Computed values

Within r²SCAN+rVV10, a bilayer of α-In2Se3-type In2S3 (fourfold side down) midway between AbBcA BaAcB and AbBcA CbBaC stacking (stacking notation starts at the bottom, capitals mark anions) (remark: not checked against measurements; rough, as the gap is nearly or fully closed; a layer's own planes slip at some shifts, so it may keep its form only by symmetry) is found to have an energy relative to AbBcA BaAcB stacking of 21.07 meV per unit cell, an interlayer spacing between the facing atomic planes of 3.151 Å and an electrostatic potential step (vacuum above minus below) of -3169.7 mV.

a bilayer of α-In2Se3 (fourfold side down) in AbBcA CbBaC stacking (stacking notation starts at the bottom, capitals mark anions) was studied in HSE06-D3(BJ) on r²SCAN+rVV10 geometries (remark: not checked against measurements; a layer's own planes slip at some shifts, so it may keep its form only by symmetry; sensitive to the layer spacing, which this method didn't relax), where its energy relative to AbBcA BaAcB stacking equals -0.98 meV per unit cell.

a bilayer of α-In2Se3-type Ga2S3 (fourfold side down) in AbBcA CbBaC stacking (sites lettered from the bottom, anions in capitals) was studied in LDA (remark: not checked against measurements), where its energy relative to AbBcA BaAcB stacking equals 3.16 meV per unit cell, its interlayer spacing between the facing atomic planes equals 2.996 Å, its electrostatic potential step (vacuum above minus below) equals -2972.2 mV, its interlayer shear mode of rigid layers equals 16.2 cm-1 and its interlayer breathing mode of rigid layers equals 28.0 cm-1.